{"formula": "clean Si(001)-2×1", "case": "band of the bend of SiH bonded to three Si (2 modes per cell) at the reacting site after the step SiH3CH3(g) → SiH2CH3* + H* (at neighbouring atoms of two dimers in one row (bare Si and bare Ge)), 2.4 nm² cell", "xc": "rev-vdW-DF2", "remark": "not checked against measurements; the product may have lower forms", "IR intensity per cell from the dynamic dipole normal to the surface [km/mol]": 0.1}
{"formula": "α-cristobalite SiO2(101) surface with 4.9 single silanol groups per nm²", "case": "band of the O-H stretch of weakly hydrogen-bonded OH bonded to Si (2 modes per cell) at the reacting site before the step O-H* + SiMe2(NMe2)2 → O-SiMe2(NMe2)* + HNMe2, 1.6 nm² cell", "xc": "DFT-PBEsol", "remark": "not checked against measurements", "IR intensity per cell from the dynamic dipole normal to the surface [km/mol]": 28}